Computed values

At the r2SCAN level, La12Ni6Ru [Im-3] shows a heat of formation of -0.17 eV/atom.
According to r2SCAN, Sc2Mo3Mn4Ga3C6 [P-62m] has a heat of formation of -0.31 eV/atom.
According to r2SCAN+U, TiGaSc2O6 [Ibca] has a heat of formation of -3.28 eV/atom.
According to r2SCAN, Ga3TiSi2 [P4/mbm] has a heat of formation of 0.04 eV/atom.
According to r2SCAN+rVV10, suredaite (SnPbS3) has a heat of formation of -0.60 eV/atom.
At the r2SCAN+rVV10 level, WTi2O7 [Cmmm] shows a heat of formation of -2.74 eV/atom.
At the r2SCAN+U level, Nb2TiO4 [C2/m] shows a heat of formation of -2.71 eV/atom.
According to r2SCAN, Ga5Fe12V6Ge [Cmmm] has a heat of formation of -0.16 eV/atom.